With GGA-PBEsol, we obtain for hcp Ag in P63/mmc (+1% uniaxial strain along [1-100]) (remark: doubtful) a strain energy of 0.478 meV atom⁻¹.

Calculations on In2PSb in P-4m2, no. 115 with PBE+D3 yield a bulk modulus B of 49 GPa.

With GGA-PBEsol, we obtain for cubic AlAs (-2.4% biaxial strain in the (110) plane, other dimensions held) a hole effective mass mh* harmonically averaged over directions of 0.249 m₀, a strain energy of 15.11 meV atom⁻¹ and a mean in-plane stress σ∥ (positive = tensile) of -4.599 GPa.

Calculations on W2PbSrO8 in I-4, no. 82 with LDA yield a mean atomic volume of 13.9 Å³ per atom.